Simulation summary

MACE-MPA-0 (machine-learned potential) gives tetragonal BaIn2O2 (#141) a ΔE_f of -1.2 eV atom⁻¹.